DFT results

We ran NEVPT2 on GaRbF4 in Pmmn and found that its position of the Cr³⁺ ⁴T_2 absorption band is 1.82 eV and its Cr³⁺ ⁴T1(F) band energy is 2.97 eV.
When a (041)-oriented Ni2Zr3 surface in Cmmm (no spin) is calculated with r²SCAN, the workfunction is 3.8 eV.
We ran r²SCAN on Zn2Cu2S3 in P3m1 and found that its net magnetic moment μ is 0.0 μ_B/atom.
When fluorite-type BaBr2 is calculated with r2SCAN+U ΔSCF, scaled to measurement, the estimated lowest Eu²⁺ 4f→5d absorption energy is 3.24 eV.
When YLiNa2H6 in P2_1/c is calculated with r²SCAN, the formation enthalpy is -0.3 eV per atom.
We ran r²SCAN on ScLiS2 in R-3m and found that its formation enthalpy is -2.0 eV per atom.
We ran PBEsol with the dimer method on the Tl primary knock-on atom in GaAs strained by −0.2% and found that its energy barrier to the displaced atom's return is 0.115 eV.
We ran GGA-PBE on a (110)-oriented SnTh2 surface in I4/mcm and found that its surface energy is 1.3 J/m^2.